First-principles data

At the r2SCAN level, monoclinic BiBrCl6 (C2) shows an optical dielectric constant calculated with r2SCAN of 3.78.